* NiC2N2S2 (space group C2/m), neutral nitrogen-site vacancy (VN), 42-atom cell: r²SCAN+rVV10 M_tot per cell 11 Bohr magnetons, largest atomic spin magnetic moment 1.487 Bohr magnetons
* La4In3 (space group R-3): GGA-PBEsol mean density of states in a window of roughly ±0.4 eV centred on E_F 1.024 states/eV per atom, isotropic shear modulus μ (Hill approximation) 17.97 GPa, isotropic Young's modulus in the Voigt–Reuss–Hill (VRH) scheme 48.08 GPa, elastic constant C11 83.10 GPa, elastic constant C12 39.96 GPa, elastic constant C13 25.87 GPa
* Sb4STe5 (space group C2/m): HSE06+D3 theoretical E_g (direct) 0.259 eV
* Pt4Ni5 (space group I4/mmm), (100) slab, 11.7 Å film: GGA-PBEsol mean density of states in a window of roughly ±0.2 eV centred on E_F 1.662 states/eV per atom, spin polarization P close to the Fermi level -57.45 %, largest atomic spin magnetic moment 0.856 Bohr magnetons
* Pb3CdSnTe5 (space group Cm): r²SCAN+SOC (remark: doubtful: it includes the strain energy of another functional's geometry) formation enthalpy -0.4 eV atom⁻¹
* In3AsSSe2 (space group Pmn21), (100) slab, 8.2 Å film: HISS theoretical E_g (direct) 2.295 eV
* PbBi2Po4 (space group R-3m), two-dimensional structure, 1 layer: r²SCAN+rVV10 mean distance to the closest neighbouring atom 3.199 Å, separation of the outermost nuclei along the surface normal 11.65 Å, a-axis length 4.510 Å
* La5CS4, (110)-oriented film, about 13 Å thick ({210} on the underlying cubic axes), with Y for the outermost La: r²SCAN mean density of states in a window of roughly ±0.2 eV centred on E_F 0.435 states/eV per atom
* TiIr2Al8 (space group Immm), Ag substituting for Ir, 1 in 6: r²SCAN mean density of states in a window of roughly ±0.4 eV centred on E_F 0.241 states/eV per atom
* Sc2TiN3 (space group I4/mmm), boron substituting for nitrogen (BN) (next to 5 Sc and 1 Ti), 1 in 15: rev-vdW-DF2 (remark: doubtful: it includes the strain energy of another functional's geometry) ΔE_sub 4.7 eV
* Ni6SiS2 (space group I4mm), (100) slab, 6.9 Å film: r²SCAN+rVV10 E_surf 1.6 J m-2
* Hf2CSe (space group R3m), (11-20) slab, 8.4 Å film: HSE03 (remark: doubtful: it includes the strain energy of another functional's geometry) E_surf 2.2 J m-2
* ε-Ti2N (space group P42/mnm), (001) surface, 6.0 Å film: GGA-PBEsol mean density of states in a window of roughly ±0.2 eV centred on E_F 1.097 states/eV per atom
* NbMn2S6, two-dimensional structure: r²SCAN mean density of states in a window of roughly ±0.4 eV centred on E_F 0.359 states/eV per atom, spin polarization P close to the Fermi level -36.46 %, largest atomic spin magnetic moment 2.893 Bohr magnetons
* SrCaCu2F8 (space group I-4): HSE theoretical ε(lowest unoccupied) − ε(highest occupied) 4.958 eV, largest atomic spin magnetic moment 0.841 Bohr magnetons
* ilmenite-type ZnGeO3, cadmium substituting for zinc (CdZn), 1 in 8: GGA-PBEsol ΔE_sub 1.0 eV